Simulation summary

Within r²SCAN+rVV10, Nb2OTe4Cl10 (space group P-1) is found to have a ⟨q_Bader⟩(Nb) of 2.55 e, a ⟨q_Bader⟩(O) of -1.05 e, a ⟨q_Bader⟩(Te) of 0.40 e and a ⟨q_Bader⟩(Cl) of -0.57 e.